α-Bi2O3
functional: r2SCAN
ΔH_f: -1.28 eV per atom
lab value: formation enthalpy = -571 kJ/mol, or -1.18 eV/atom (298 K)

La3HfBi5 (P63/mcm)
functional: r2SCAN+rVV10
ΔH_f: -0.99 eV per atom

Mg2Sn3O8 (P63mc)
functional: r2SCAN+U
ΔH_f: -2.24 eV per atom

zircon LuVO4
functional: r2SCAN
ΔH_f: -3.25 eV per atom

ThAuAl2 (Cmcm)
functional: r2SCAN
ΔH_f: -0.56 eV per atom

Mg5VO6 (C2/m)
functional: r2SCAN
ΔH_f: -2.84 eV per atom

Sc2OsZn (P4/mmm)
functional: r2SCAN
ΔH_f: -0.50 eV per atom

SmTh3N4 (Pm-3m)
functional: r2SCAN
ΔH_f: -1.75 eV per atom

Ag3TiTe4 (P-43m)
functional: r2SCAN+rVV10
ΔH_f: -0.28 eV per atom

RbNa3Ag8 (P3m1)
functional: r2SCAN
ΔH_f: -0.01 eV per atom

Tl4PbTe3 (I4/mcm)
functional: r2SCANh
ΔH_f: -0.43 eV per atom

GdRu3B2 (P6/mmm)
functional: r2SCAN
ΔH_f: -0.48 eV per atom

InZr4N3 (P63/mmc)
functional: r2SCAN
ΔH_f: -1.59 eV per atom

ScAgSn2 (P4/mmm)
functional: r2SCAN
ΔH_f: -0.32 eV per atom

La3Mg2TaO9 (P21/c)
functional: HSE06
ΔH_f: -3.29 eV per atom

Na3Co2SbO6 (C2/m)
functional: HSE06
ΔH_f: -1.65 eV per atom

Mg4Mo2O9 (C2/c)
functional: HSEsol
ΔH_f: -2.45 eV per atom

YInS3 (Pnma)
functional: HSE06
ΔH_f: -1.44 eV per atom

Ca3CdO4 (Imm2)
functional: r2SCAN
ΔH_f: -2.65 eV per atom

Ba2YBiO6 (R-3)
functional: r2SCAN
ΔH_f: -2.67 eV per atom

Al3VO6 (R3)
functional: r2SCAN+U
ΔH_f: -3.15 eV per atom

K3Tb(PO4)2 (P21/m)
functional: r2SCAN
ΔH_f: -2.84 eV per atom

Ba2NdSbO6 (R-3)
functional: r2SCAN+rVV10
ΔH_f: -2.93 eV per atom

LaSiO3F (P-62c)
functional: r2SCAN
ΔH_f: -3.64 eV per atom

Sc4SbTe3 (P63/mmc)
functional: vdW-DF3-opt2
ΔH_f: -1.18 eV per atom

La3BiTe2 (Cmmm)
functional: r2SCAN
ΔH_f: -1.68 eV per atom

SrAuGa (Pnma)
functional: r2SCAN
ΔH_f: -0.70 eV per atom

Cu2SiTe2Se (Cc)
functional: r2SCAN+rVV10
ΔH_f: -0.14 eV per atom

Fe8Al3 (R-3m)
functional: r2SCAN
ΔH_f: -0.14 eV per atom

LaMnPN (P4/nmm)
functional: r2SCAN
ΔH_f: -1.24 eV per atom

Cu2HgGeTe2S2 (C2)
functional: r2SCAN
ΔH_f: -0.24 eV per atom

SbTeSe (C2/m)
functional: r2SCAN+rVV10
ΔH_f: -0.15 eV per atom